According to PBEsol, RbNaLi₂O₂ (space group Pmn2₁, #31) (+2.4% uniaxial strain along [001]) has an effective mass of electrons of 0.45 mₑ. According to r²SCAN, CaAlGaSe₄ (space group I4̄, #82) has an effective mass of electrons of 0.32 mₑ. At the PBE level, TiSi2O6 (space group C222) (-1.2% biaxial strain in the (100) plane) (remark: doubtful) shows an effective mass of electrons of 2.54 mₑ. At the PBEsol level, Sc2GaAlN4 (space group Imm2) (+1.5% uniaxial strain along [010]) (remark: doubtful) shows an effective mass of electrons of 0.27 mₑ.